Calculated properties

When Hf4S5Se5Zr (P3m1) is calculated with MS-PBEl (remark: doubtful: it includes the strain energy of another functional's geometry), the heat of formation is -1.44 eV atom⁻¹.

We ran MACE-MPA-0 (machine-learned potential) on PdPtZr6 (Pm-3) and found that its heat of formation is -0.42 eV atom⁻¹.

We ran optB88-vdW on ordered Ba0.5Sr0.25Ca0.25 (P4mm) and found that its heat of formation is 0.01 eV atom⁻¹.

We ran HSE06 on Ni4Al3Ge (Im-3m) and found that its heat of formation is -0.59 eV atom⁻¹.

When AlInSeTe3Zn (P1) is calculated with LDA, the heat of formation is -0.44 eV atom⁻¹.

When Hg6S2SeTe3 (P3m1) is calculated with PET-OMat-S (machine-learned potential), the heat of formation is -0.12 eV atom⁻¹.

We ran r²SCAN on AlRbSe2 (I4/mcm) and found that its heat of formation is -1.32 eV atom⁻¹.

We ran vdW-DF-cx on ordered PtIn0.5Ga0.5 (P4/mmm) (remark: doubtful: it includes the strain energy of another functional's geometry) and found that its heat of formation is -0.43 eV atom⁻¹.

When Ga2BSb3 (Imm2) is calculated with HSE06, the heat of formation is 0.03 eV atom⁻¹.

When As3Ga2In2Sb (R3m) is calculated with PET-OMat-S (machine-learned potential), the heat of formation is -0.22 eV atom⁻¹.

We ran PBEsol on BIn3NSb3 (R3m) and found that its heat of formation is 0.38 eV atom⁻¹.

We ran PBEsol on SrZn2O3 (Immm) and found that its heat of formation is -1.90 eV atom⁻¹.

When NbPdRh2 (P4/mmm) is calculated with HSE06, the heat of formation is -0.60 eV atom⁻¹.

When Cu5Sr (F-43m) is calculated with WC, the heat of formation is 0.10 eV atom⁻¹.

When NbPt2 (I4/mmm) is calculated with PET-OMAD-S (machine-learned potential), the heat of formation is -0.68 eV atom⁻¹.

When Ni3Y2Zn (R-3m) is calculated with TM, the heat of formation is -0.35 eV atom⁻¹.